First-principles data

[PET-OMat-S (machine-learned potential)] Ru2Rh3Co3 (P3m1): c44 = 97.21 GPa, Poisson's ratio from the Hill-averaged bulk and shear moduli = 0.241
[MACE-MPA-0+D3(BJ) (machine-learned potential)] tetragonal Li4SrN2 (lithium strontium nitride) (No. 141): c44 = 15.14 GPa, Poisson's ratio from the Hill-averaged bulk and shear moduli = 0.306, longitudinal wave velocity of the polycrystalline aggregate = 6.131 km s⁻¹, polycrystalline transverse sound velocity = 3.243 km s⁻¹, elastic-constant Debye temperature TD = 456.7 K
[MEAM (force field)] rhombohedral Co-Cu compound CoCu (No. 166): c44 = 56.83 GPa, Poisson's ratio from the Hill-averaged bulk and shear moduli = 0.347, longitudinal wave velocity of the polycrystalline aggregate = 5.718 km s⁻¹, polycrystalline transverse sound velocity = 2.766 km s⁻¹, elastic-constant Debye temperature TD = 408.8 K
[MACE-MPA-0 (machine-learned potential)] tetragonal Co-Pt-Ni compound Co3Pt2Ni3 (No. 99): c44 = 134.3 GPa, Poisson's ratio from the Hill-averaged bulk and shear moduli = 0.285